DFT results

LDA gives RbFeSe2 [I-4m2] (remark: not the ground state; doubtful) a formation energy of -0.5 eV/atom. HSE predicts that AuGeTe4 [C2/m, no. 12] has a formation energy of 0.0 eV/atom. LDA predicts that InGa2Al2As5 [Imm2, no. 44] (remark: doubtful: it includes the strain energy of another functional's geometry) has a formation energy of -0.4 eV/atom. PET-MAD-S 1.6 (machine-learned potential) gives HfPdCuSn [F-43m] a formation energy of -0.4 eV/atom. GGA-PBEsol gives ordered PbSe0.25Te0.75 [P4/mmm, no. 123] a formation energy of -0.4 eV/atom. r²SCAN gives SrAuNiZn [R3m, no. 160] a formation energy of -0.3 eV/atom. GGA-PBEsol gives Nb2As [I4/mmm] a formation energy of -0.5 eV/atom. r²SCAN predicts that CsLaSeTe [R3m, no. 160] has a formation energy of -1.9 eV/atom.